First-principles data

Cu on Al sites at the (211) twin boundary in θ-CuAl2, one antisite atom per 0.74 nm²
functional: RPBE
remark: not checked against measurements
impurity segregation energy at the most favourable site with respect to a substitutional lattice site in bulk CuAl2 (negative = exothermic): -0.43 eV